First-principles data

InTeO3H (P-1) by optB86b-vdW => calculated band gap 1.9 eV